DFT results

[PBE0] hexagonal La2O3, carbon substituting for oxygen (C_{O}) (remark: the host may rearrange around C_O(+6); C_O(+6) may not be converged; the host may rearrange around C_O(+4)): (6+/4+) CTL above the VBM = 2.70 eV
[DD-RSH-CAM] PtS2 [R-3m], S vacancy: (+/0) CTL above the VBM = 0.34 eV, (+/0) CTL below the CBM = 1.38 eV, (0/-) CTL above the VBM = 1.10 eV, (0/-) CTL below the CBM = 0.62 eV, (-/2-) CTL above the VBM = 1.60 eV, (-/2-) CTL below the CBM = 0.12 eV